Computed values

At the DFT-HSE06 level, H_i in the interfacial region of HfO2 on Si(001) (0.2 Å into the Si from interface 1, the upper (001) face of Si against HfO2, bonded to 1 O at charge +1, bonded to 2 Hf at charge -1) (remark: one site in one model; shallow levels aren't counted; its depth differs with its charge) shows a stable charge state throughout the Si band gap of 1 e.